r²SCAN+rVV10 run on NbS3 in P21/m finished: wavelength of the dip in reflectivity = 450 nm, minimum reflectance of the dip = 27 %
r2SCAN meta-GGA run on tetragonal Ru4EuLaSi4 in P4/mmm finished: intensity reflection coefficient at 450 nm = 39 %, intensity reflection coefficient at 550 nm = 47 %, intensity reflection coefficient at 633 nm = 46 %, intensity reflection coefficient at 650 nm = 45 %
HSE06 hybrid DFT run on trigonal Ta2YCs3O8 in P-3m1 finished: theoretical band gap = 6.03 eV
r2SCAN meta-GGA run on ZrV2Se4 in Cm finished: V–Se nearest-neighbor distance = 2.58 Å, Zr–Se nearest-neighbor distance = 2.60 Å
r²SCAN with spin–orbit coupling run on orthorhombic InPtAgO4 in Imma finished: valence-band spin-splitting energy = 0.00 meV, spin-splitting parameter α of the valence band = 0.00 eV Å, SOC-induced conduction-band spin splitting = 0.00 meV, conduction-band spin-splitting coefficient α = 0.00 eV Å
r2SCAN meta-GGA run on ScTaPt4 in C2/m finished: atomic volume = 16.2 Å3/atom
r²SCAN+rVV10 run on monoclinic Tl12O5Se in C2/m finished: atomic volume = 24.1 Å3/atom
r2SCAN meta-GGA run on tetragonal Sn4La10O3 in I4/mmm finished: theoretical energy gap including spin-orbit interaction = 0.00 eV
r2SCAN meta-GGA run on cubic calcium pyroniobate (Ca2Nb2O7) in Fd-3m finished: average QTAIM charge of Ca = 1.61 e, average QTAIM charge of Nb = 2.93 e, average QTAIM charge of O = -1.30 e
r2SCAN meta-GGA run on tetragonal Zn5PtNi2Mg2 in P4/mbm finished: plasma frequency ωp = 4.65 eV, Fermi-surface rms average of vF = 6.36 ×10⁵ m/s, figure of merit ρ0λ = 15.6 ×10⁻¹⁶ Ω m², ωp,min = 4.10 eV, ħω_p (max) = 5.59 eV, electrical resistivity times electron mean free path (ρ·λ) for transport along the best axis = 12.2 ×10⁻¹⁶ Ω m²
r2SCAN meta-GGA run on Ba4Zn4N in I4/mmm finished: CIE L* = 66, CIELAB red-green coordinate a* = -4, b* = -1, C* (CIELAB color) = 4
r2SCAN meta-GGA run on La2Pd2Al in Immm finished: rigidity modulus = 25.2 GPa, Young's modulus (Y) = 68.6 GPa, Poisson's ratio = 0.36, theoretical density = 7.39 g/cc, bulk modulus (K) = 81.3 GPa, universal elastic anisotropy (AU) = 0.19